At the HSE06 level, substitutional As at a Si dangling-bond site back-bonded to three N atoms near the SiO2/Si3N4 interface (2.0 Å from interface 1 on the amorphous Si3N4 side) (remark: one site in one model; not checked against measurements) shows a passivation reaction energy (negative if exothermic) exchanging atoms with grey As and Si (Fermi level at mid-gap of amorphous Si3N4) of 0.76 eV.